## 2×1-reconstructed Ge(100) with each dimer atom terminated by one H, reaction Ge-H* + AlCl3 → Ge-AlCl2* + HCl (ligand exchange on a hydrogen-ended surface), 1.28 nm² slab cell
r2SCAN+rVV10 results
remark: other bonds change too
d(H–Cl) at the TS (bond formed): 1.64 Å
d(Al–Ge) at the TS (bond formed): 2.49 Å
transition-state interatomic distance of the Ge–H bond broken in the reaction: 2.17 Å
transition-state interatomic distance of the Al–Cl bond broken in the reaction: 2.28 Å
lower bound on the imaginary mode frequency at the first-order saddle point: 702 cm⁻¹

## Si0.5Ge0.5(100)-(2×1), with one F on each dimer atom, etch step F(g) → F (on its neighbour Si), with none of the surface's bonds parted, though Ge-Si is stretched to 3.0 Å (the first reaction of F• near the Ge-Si back bond of (*Si)2(*SiF)GeF), near the site: one Si atom starts bonded to Si at 2.35, Ge at 2.39, Ge at 2.40, Ge at 2.40 Å, 1.22 nm² cell
HSE06-D3(BJ)//r2SCAN+rVV10 results
remark: not checked against measurements; its electronic state is in doubt; one random arrangement of the alloy
ΔE_rxn (separated reactants → product): -3.20 eV

## gas-phase dissociative ionization e⁻ + SiF3(iPr-amd) → SiF3 + iPr-amd⁺ (rearranged) + 2 e⁻, iPr-amd: N,N'-diisopropylacetamidinato
PBE0-D3(BJ)//ωB97X-D3(BJ) results
remark: not checked against measurements
thermodynamic threshold energy at 0 K: 10.22 eV

## amorphous oxide of Ga and Zn in the atomic ratio 5:1, Ga atom (bonded to 4 O; 2.40 Å from the defect) at an O vacancy holding two H (charge +2; as one H on metal and a hydroxyl; the missing O was bonded to 3 Ga; nearest metals Ga at 1.8 Å, Ga at 2.0 Å, Ga at 2.2 Å, Ga at 3.1 Å and Zn at 3.6 Å)
HSE06 on r2SCAN geometries results
remark: such values missed their lab check; a learned potential made the glass; the sign means little, as η is near 1
⁷¹Ga C_Q: 12.8 MHz

## amorphous oxide of Ga and Zn in the atomic ratio 1:5, Zn atom (bonded to 3 O; to 4 O without the defect; 2.43 Å from the defect) at an O vacancy holding two H (charge +2; as one H on metal and a hydroxyl; the missing O was bonded to 4 Zn; nearest metals Zn at 1.9 Å, Zn at 2.0 Å, Zn at 2.4 Å, Zn at 2.7 Å and Zn at 3.5 Å)
LAK on r2SCAN geometries results
remark: such values missed their lab check; a learned potential made the glass
⁶⁷Zn quadrupolar coupling constant C_Q: 46.4 MHz

## nitrogen on the oxygen site near the interface of a-Al2O3 on a-InGaZnO4, layer: amorphous InGaZnO4, distance from interface 2: 6.6 Å, bonded atoms: 2 Ga + 1 In + 1 Zn
HSE06 results
remark: one site in one model; shallow levels aren't counted; includes a wider rearrangement of the stack; a more oxidized form may be more stable
stable defect charge at EF − EV = 0, with EV that of a-InGaZnO4: 5 e
stable charge state at the CBM of amorphous InGaZnO4: -1 e

## underdense amorphous InGaZnO4 of density 5.53 g/cm³, In atom (bonded to 5 O; 3.81 Å from the defect) at an O vacancy (charge 0; the missing O was bonded to 2 In and 2 Ga; nearest metals Ga at 1.8 Å, In at 1.9 Å, Ga at 2.4 Å, In at 2.6 Å and Ga at 3.4 Å)
r²SCAN results
remark: not checked against measurements; a learned potential made the glass; with the core hole its sign may differ
In 1s binding energy shift without final-state effects, relative to the In average in the defect-free film: 0.00 eV
initial-state ΔBE(In 1s) vs. the same atom without the defect: 0.04 eV

## Ni2Al3 in P-3m1, free-standing 0.76 nm thick (10-10) film, 7-layer slab, Al-terminated on both sides
r²SCAN results
remark: this method missed its lab check on elements' work functions
work function Φ: 4.05 eV

## fluorinated monoclinic HfO2(-111), with 18.3 F per nm², reaction Hf(C2H5)2* + F* + Zn(C2H5)2(g) → Hf(C2H5)3* + ZnF(C2H5)(g) at a top Hf atom (originally bonded to 6 F; already out on the surface, 6.3 Å from its lattice site), in a rebuilt form of the surface, 1.31 nm² cell
ωB97M-V//r2SCAN+rVV10 results
remark: not checked against measurements; the surface has many rebuilt forms, and lower ones may exist; the surface is metastable, as it has a lower form
energy change on ligand uptake: 1.29 eV

## bare α-Al2O3(1-102), ordered monolayer of the carboxylic acid C11H5F17O2 (R-COOH → RCOO* + H*, R = 1H,1H,2H,2H-perfluorodecyl, H* on a surface anion), 3.08 molecules per nm², 3 per cell
BEEF-vdW on rev-vdW-DF2 geometries results
remark: this kind of calculation missed its lab check; such changes were mostly too negative
work function change upon coating (vacuum level shift, no band bending): 0.01 eV

## a-SiO2 with 2.1 OSiMe3 nm⁻² and 2.1 OH nm⁻², one impact of a neutral 25 eV Ar atom, θi = 0°, b = 1.65 Å from H at +1.5 Å and 0.92 Å from O at −1.2 Å relative to the top, T_slab = 0 K
PBEsol on r2SCAN geometries results
remark: not checked against measurements; one trajectory, not a mean; a learned potential made the glass
ΔE_lasting = E(relaxed slab with Ar) + E(whatever left it, at rest) − E(untouched slab) − E(free Ar): 2.91 eV

## GaAs in F-43m, Ge on As's site at the Ga core of the 90° Shockley partial, Burgers vector 1/6⟨112⟩, line along ⟨110⟩, glide plane (111), core structure: glide set, with the double-period reconstruction, one defect per 16.0 Å of line
HSE06 on r2SCAN geometries results
remark: not checked against measurements; includes the potential of a charged line, which depends on the cell
Fermi level above the bulk VBM at which the defect at the core changes between charge states +1 and -1: 0.76 eV

## CH3CHCH2 adsorbed on Al-terminated D023-ZrAl3(110)
detailed balance with unit sticking on rev-vdW-DF2 results
remark: this method missed its lab check on binding energies
log10(k_des/s⁻¹) at 200 °C: 7.8
log10(k_des/s⁻¹) at 300 °C: 9.4
log10(k_des/s⁻¹) at 400 °C: 10.6

## gaseous CoCp(CO)(NCMe), name: (acetonitrile)(carbonyl)(cyclopentadienyl)cobalt
G0W0@ωB97X-D3(BJ)//ωB97X-D3(BJ) results
remark: not checked against measurements; a ground state's spin is unsure
ionization energy of occupied level 19, counted from the highest, degenerate levels grouped: 22.0 eV
ionization energy of occupied level 20, counted from the highest, degenerate levels grouped: 25.4 eV
ionization energy of occupied level 21, counted from the highest, degenerate levels grouped: 26.5 eV
ionization energy of occupied level 22, counted from the highest, degenerate levels grouped: 29.4 eV
ionization energy of occupied level 23, counted from the highest, degenerate levels grouped: 33.3 eV

## amorphous InGaZnO_x (In/Ga/Zn molar ratio 1/1/2), O atom (bonded to 1 Ga and 3 Zn; 2.51 Å from the defect) at interstitial H (charge -1; as H on metal; nearest metals Ga at 1.6 Å, In at 2.2 Å, Zn at 2.6 Å, Zn at 2.7 Å and Ga at 3.6 Å)
HSE06 on r2SCAN geometries results
remark: such values missed their lab check; a learned potential made the glass; usually not the lowest form at this charge; includes a lasting rearrangement of the glass
¹⁷O quadrupolar coupling constant C_Q: -1.81 MHz

## aminated (001)-oriented monoclinic HfO2 with surface densities of 3.8 nm⁻² for bridging NH2 and 3.8 nm⁻² for bridging OH, O atom (bonded to C, and to Hf of the surface; accepting an H bond from N) of intact adsorbed CO2, surface coverage 0.95 nm⁻²
r2SCAN ΔSCF on r2SCAN+rVV10 geometries results
remark: its lab check passed, but had no case like this; the surface is metastable, as it has a lower form; at best metastable, as a reacted form is lower
O 1s core ionization energy (relative to the vacuum level of the surface with no adsorbate, calibrated using one experimental peak): 535.87 eV
ΔBE(O 1s) vs. the substrate peak: 1.16 eV
O 1s CLS in the initial-state approximation, relative to the substrate peak: 0.08 eV
O 1s core-level shift from the substrate line (final-state part only): 1.08 eV

## monoclinic ZrO2 in P21/c, Os_Zr, charge +2, spin 1, about C1 symmetry, nucleus: Os with 7 O at 1.88 to 2.10 Å, part of the defect and with the most spin
PBEsol on HSE06 geometries results
integrated spin magnetization in the atom's Voronoi volume: 1.182 electrons

## threefold-coordinated Si atom with one dangling bond and three O neighbours, near the interface between SiO2 and Si0.5Ge0.5(001) strained to the Si lattice, 3.6 Å into the amorphous SiO2 from interface 2, total charge 0, reaction: Si-H + HCl → Si-Cl + H2
r2SCAN + harmonic transition-state theory results
remark: one path at one site in one model; only H's modes are counted; no tunnelling; not checked against measurements
hydrogen/deuterium rate ratio of the forward reaction at 125 °C: 2.4
hydrogen/deuterium rate ratio of the forward reaction at 400 °C: 1.9

## short-circuited TaN(111)/Hf0.5Zr0.5O2(001)/TaN(111) capacitor with a polar Pca2_1 film and Ta-terminated electrodes, 8 cation planes thick, ordered alloy, rock-salt TaN strained to fit the film, abrupt single-domain model, polarization counted from cubic fluorite, with 1/2 O removed and 1/2 N added for each outermost cation at its top interface, polarized away from the top interface
RPBE on r2SCAN+rVV10 geometries results
remark: not checked against measurements; an electrode reconstructed
out-of-plane internal field E_int in the film (positive if parallel to the polarization): 2.6 MV/cm

## aqueous-phase Si–O bond cleavage by H2O in a Si(CH3)(OH)2-OH cluster model of low-k organosilicate glass, 3 additional explicit water molecules, pure water, associative mechanism
LC-ωPBE-D3(BJ)/SMD//B3LYP-D4 results
remark: this method missed its lab check; in ωB97M-V/SMD it lies below a neighboring minimum, so is no barrier from that side
ΔG_TS1 vs. isolated reactants (Si–O bond making plus 2 H transfers, T = 25 °C): 110.4 kJ mol⁻¹
ΔG(TS2, Si–O cleavage + 2 H transfers) vs. separated reactants at 25 °C: 110.0 kJ mol⁻¹

## amorphous oxide of In and Ga in the atomic ratio 1:5, O atom (bonded to 3 Ga; 2.54 Å from the defect) at an O vacancy holding two H (charge +2; as one H on metal and a hydroxyl; the missing O was bonded to 3 Ga; nearest metals Ga at 1.9 Å, Ga at 2.2 Å, Ga at 2.3 Å, In at 3.5 Å and Ga at 3.7 Å)
r²SCAN results
remark: such values missed their lab check; a learned potential made the glass
¹⁷O quadrupolar coupling constant C_Q: 6.12 MHz
EFG tensor asymmetry: 0.55

## cubic Y2O3 in Ia-3, Cu_Y, Y site surrounded by 6 O atoms averaging 2.28 Å away, m_tot(q = +2) = 2 μB, m_tot(q = +1) = 1 μB
HISS results
remark: the same atoms are lower as another defect; such values missed their lab check
relaxation energy in charge state +2, from the equilibrium geometry of charge state +1: 1.34 eV
Huang–Rhys factor in charge state +2, starting from the geometry of charge state +1: 34
ħΩ (charge +2, +2/+1 configuration coordinate): 34 meV
relaxation energy in charge state +1, from the equilibrium geometry of charge state +2: 1.35 eV
Huang–Rhys factor in charge state +1, starting from the geometry of charge state +2: 33
ħΩ (charge +1, +2/+1 configuration coordinate): 37 meV

## the reaction AlCl3* → AlCl2* + Cl* on Al/Co-terminated CoAl(110) precovered with 14.3 Al per nm², 0.91 nm² cell
rev-vdW-DF2 results
remark: this method missed its lab check on clean surfaces' barriers
ETS − EIS, with the adsorbed reactant as initial state: 0.15 eV
ETS − E(gas-phase reactant): -2.19 eV

## third transition state in the aqueous cleavage of the Si-O bond of Si(OH)3-OSi(CH3)3 (a cluster model of a silylated oxide or low-k film) by water (helped by H3PO4), 3 further explicit waters, etchant at 1 mol/L, associative path; at this point: Si-O breaks
B3LYP-D4/C-PCM results
r(Si–O_leaving): 2.316 Å
modulus of the imaginary frequency ωi: 145 cm⁻¹

## elementary step HCOOH* → HCO* + OH* on the Ir(111) surface precovered by acetylacetonate (1.9 per nm²), 1.61 nm² cell, acac: acetylacetonate
rev-vdW-DF2 results
remark: this method missed its lab check on clean surfaces' barriers
ETS − EIS, with the adsorbed reactant as initial state: 0.29 eV
reverse barrier height, Eb,rev, from products at infinite separation on the surface: 0.36 eV

## the transition state for diffusion of H into the Ti(0001) surface, 1.9 H atoms/nm², between its most stable site on the surface and that up to 2.15 Å deep
rev-vdW-DF2 results
remark: magnetic, but relaxed without spin
lower frequency of the two H modes orthogonal to the reaction coordinate in a rigid host: 997 cm⁻¹
frequency ν of the stiffer of the two H vibrations perpendicular to the diffusion path, host held fixed: 1743 cm⁻¹

## gaseous Rh(CH3)4F2
ωB97X-D3(BJ) results
remark: a species has a lower, rearranged form
dipole moment: 5.22 D

## ordered Mg0.5Zn0.5O in Pmc21, Co_i, ordered alloy
DD-RSH-CAM results
remark: a lower state may be missing; this method missed its lab check on levels
ZPL energy for electron capture by the +3 charge state: 4.73 eV
Franck–Condon relaxation energy on electron trapping by the +3 charge state: 1.18 eV
peak photon energy emitted if electron capture by the +3 charge state is radiative: 3.55 eV
photoluminescence linewidth at 300 K for recombination of a conduction-band electron with the defect in charge state +3: 0.73 eV

## reaction MoI4* + SiH3* → MoI3* + SiH3I* on Mo/Si-terminated tetragonal MoSi2(110)
harmonic transition-state theory on RPBE//rev-vdW-DF2 results
log10 k_fwd (s⁻¹ per site, unit coverages) at 200 °C: 6.5
log10 k_fwd (s⁻¹ per site, unit coverages) at 300 °C: 7.6
log10 k_fwd (s⁻¹ per site, unit coverages) at 400 °C: 8.3
log10 of the backward rate constant in site⁻¹ s⁻¹ at 300 °C and unit coverages: 9.0

## Al7BN8 in Cm, Ru_i, ordered alloy
G₀W₀@r2SCAN + r2SCAN relaxation energies results
remark: a lower state may be missing; less sure for a partly filled d or f shell; the carriers may be the host's own; a charge may not be stable; the host's gap may be too narrow; not converged with the cell's size; not checked against measurements
(-2/-1) charge transition level above the VBM: 4.93 eV

## the reaction Ni(Me-amd)2* → Ni(CH3NC(CH3)NCH2)(Me-amd)* + H* on Ni(111), Me-amd: N,N'-dimethylacetamidinate
rev-vdW-DF2 results
transition-state C–H bond length for the bond being broken: 1.52 Å
rigid-slab imaginary frequency at the first-order saddle point, given as a positive number: 973 cm⁻¹
q_Bader(ads) at the TS: -0.62 e
zero-point energy correction to the forward activation energy: -0.16 eV

## atomic Cl adsorbed on Ni/Si-terminated NiSi(111) precovered with 1.9 dmap per nm², 1.54 nm² cell, dmap: 1-dimethylamino-2-propoxide
r2SCAN+rVV10//rev-vdW-DF2 results
remark: the same calculation in rev-vdW-DF2 missed its lab check on clean surfaces; the layer has a lower arrangement that the search missed
adsorbate binding energy (negative = attractive): -4.02 eV